Calculations on H2O adsorbed on the (211) face of rhodium after preadsorption of 1.7 C5H4CH3 groups per nm² (1.78 nm² cell) with RPBE//rev-vdW-DF2 (remark: the same calculation in rev-vdW-DF2 missed its lab check on clean surfaces; the layer rearranges into a lower form than its reference; the clean surface's cell may differ in width) yield a change in adsorption energy relative to the clean surface (positive = weaker binding) of 0.17 eV. With HSE06, we obtain for hafnium-site silicon complexed with hafnium-site tungsten in monoclinic hafnia (charge 0, spin 1, about C1 symmetry, nucleus: Hf with 7 O at 2.07 to 2.30 Å, 3.33 Å from the atom with the most spin) (remark: hardly checked against measurements for such a metal; the isotropic part lacks core polarization) a ¹⁷⁷Hf isotropic hyperfine parameter a_iso of 13.4 MHz and a dipolar ¹⁷⁷Hf hyperfine coupling constant T (A∥ = a_iso + 2T) of 0.45 MHz. Calculations on an ordered monolayer of the alcohol C18H38O (R-OH → RO* + ½ H2, R = octadecyl) on clean iridium (111) surface (4.49 molecules per nm², 2 per cell) with rev-vdW-DF2 (remark: not checked against measurements; a thicker slab probably binds a little more strongly) yield an average reaction energy per adsorbate (uncoated surface and gas as reference, negative = favourable) of -1.48 eV and a grafting energy per unit area from the vapour onto the ungrafted surface (negative = favourable) of -6.6 eV/nm². Calculations on the recoil ejection of H from the surface of rearranged amorphous Al2O3 with OH (kick along the outward normal to the H atom, which has 1 H-O bond to the surface and is outermost, 1.11 nm² cell at 0 K) with r²SCAN (remark: a learned potential made the glass) yield a H–O distance (bond to the surface, before recoil) of 0.97 angstrom, a q_Bader of the kicked H (before the kick) of 0.65 e and an average Bader charge on the bonded O neighbours prior to recoil of -1.44 e.